Compound & Space group & Case & Theory & Remark & Result \\
\hline
L12 VRh$_{3}$ & - & under uniaxial strain of +1.2% in the [001] direction & HSE & - & density of states within about 0.2 eV of the Fermi energy 0.385 states/eV per atom; average v$_{F}$ 6.492 10⁵ m/s; total energy per atom referenced to zero strain 1.957 meV per atom; uniaxial stress (+ tensile, − compressive) 4.026 GPa \\
tetragonal ScAgF$_{4}$ & #123 & - & WC & - & calculated direct gap E$_{g}$,dir 2.586 eV \\
rhombohedral zinc tin diarsenide & #160 & - & r²SCAN & - & density of states within about 0.2 eV of the Fermi energy 0.034 states/eV per atom; energy per atom referenced to the I-42d structure 41.69 meV per atom \\
monoclinic barium metaniobate & #12 & - & SevenNet-l3i5 (machine-learned potential) & - & ΔE$_{f}$ -2.74 eV/atom \\
rhombohedral SbAlSe$_{3}$ & #160 & - & MACE-MPA-0+D3(BJ) (machine-learned potential) & - & modulus of rigidity (Hill average) 14.48 GPa; Young's modulus (Voigt–Reuss–Hill average) 37.56 GPa; elastic stiffness c11 72.39 GPa; elastic stiffness c12 38.78 GPa; elastic stiffness c13 13.59 GPa; elastic stiffness c33 33.78 GPa \\
rhombohedral CsFeF$_{6}$ & #166 & fixed CsOsF$_{6}$ cell & HSE & without LO-TO splitting & maximum zone-center phonon frequency (no LO-TO splitting) 683 cm-1 \\
tetragonal Ca$_{2}$YCu$_{3}$ & #123 & - & r²SCAN & - & phonon resistivity ρ$_{ph}$ perpendicular to c at T = 300 K 16.44 μΩ cm; 300 K lattice-scattering resistivity along c 35.19 μΩ cm; electron-phonon mass enhancement parameter λ 0.388; average distance an electron travels between collisions at 300 K 6.127 nm \\
orthorhombic ScRhCoCd & #44 & - & r²SCAN & - & magnetization M 0.22 μ_B/atom \\